Computed values

trigonal In$_3$GaAl$_4$N$_8$ (space group No. 156), substitutional O on the N site (O$_\text{N}$) (site 2 of 8), 1 in 32 by r²SCAN -> lattice parameter a 3.272 Å, cell length c 21.46 Å, average nearest-neighbor distance at the 4-coordinate dopant site 2.112 Å, volumetric strain based on volume per atom 0.271 %
GaTaO4 (space group Cmmm), S substituting for O (next to 1 Ga and 2 Ta), 1 in 16 by HSE06 -> lattice parameter a 6.434 Å, unit-cell parameter b 7.346 Å, cell length c 3.029 Å, average nearest-neighbor distance at the 3-coordinate dopant site 2.376 Å, volumetric strain based on volume per atom 9.587 %